First-principles data

PBEsol on HSE06 geometries gives Hg on Ti's site in tetragonal SrTiO3 (I4/mcm) (charge -1, spin 1/2, about C1 symmetry) (remark: this charge is never the stable one; some of the distortion may be the host's own) a total spin population on the Hg atoms of 0.24 electrons, a total spin population on the O atoms of 0.71 electrons, a total spin population on the Sr atoms of -0.01 electrons and a total spin population on the Ti atoms of 0.06 electrons.